First-principles data

compound, theory, remark, result
Pb(111)/1L-arsenene junction, r2SCAN+rVV10, -, ideal work of separation (unrelaxed) 0.389 J/m^2; vertical distance between the monolayer and the surface 3.24 angstrom; contact work function 3.94 eV; vacuum level (VL) shift due to the added sheet 0.283 eV
Si(110)/TlErS₂(0001) heterointerface, r2SCAN+rVV10 with HSE06 band edges, 4f levels left out, valence band offset E_v(Si) − E_v(TlErS₂) -0.423 eV; conduction band offset E_c(Si) − E_c(TlErS₂) -1.12 eV
Fe₃Al₂Si₄(001) covered by TiN(100), r2SCAN+rVV10, -, separation work 2.81 J/m^2; shortest interfacial contact distance 1.89 angstrom; work function of TiN minus that of Fe₃Al₂Si₄ -1.18 eV
Ni₃C(011̄2) covered by Nb(110), r2SCAN+rVV10, -, separation work 4.52 J/m^2; shortest interfacial contact distance 2.36 angstrom; work function of Nb minus that of Ni₃C 0.108 eV
CdTe(110)/SrO(100) heterointerface, r2SCAN+rVV10 with HSE06 band edges, -, valence band offset E_v(CdTe) − E_v(SrO) 1.06 eV; conduction band offset E_c(CdTe) − E_c(SrO) -2.42 eV
AlHf₃C₂ MAX phase, r²SCAN, -, net spin moment 0.00 Bohr magnetons per atom
interface between Al(001) and β-YF3-structured YF₃(111), r2SCAN+rVV10 with HSE06 band edges, -, electron barrier height 3.36 eV
CuAl₂(110)/InSe(0001) (P6̄m2) Schottky contact, r2SCAN+rVV10 with HSE06 band edges, this method failed a lab check: a barrier's change between two metals on one substrate, electron barrier height -0.229 eV; hole barrier height 1.33 eV